Calculated properties

TmRh₃C in #221 / r2SCAN+SOC (remark: The undoped crystal's own electrons and holes change the coefficient by 10 μV/K or more up to 10²⁰ per cm³ at 300 K, up to 10²¹ at 600 K and up to 10²¹ at 900 K, and the second set's often at heavier doping and lower temperature too. Those values, of which some even have their sign reversed, hang on the overlap, and on giving electrons and holes the same relaxation time. r2SCAN can close a real gap. In the DFT code and without spin-orbit coupling, HSE06 gives these bands no gap) / thermopower S (undoped, T = 300 K): -11 μV K⁻¹ / thermopower S (undoped, T = 600 K): -8 μV K⁻¹ / thermopower S (undoped, T = 900 K): 1 μV K⁻¹